Calculated properties

monoclinic zirconia, Pb atom occupying a Zr lattice site (Pb_Zr), charge -1, spin 1/2, about C1 symmetry, nucleus: Zr with 7 O at 2.00 to 2.28 Å, 3.95 Å from the atom with the most spin / HSE06 hybrid DFT (remark: this charge is never the stable one; the isotropic part is numerically unsure by about 3 MHz; the isotropic part lacks core polarization) / isotropic hyperfine parameter a for zirconium-91: -3.91 MHz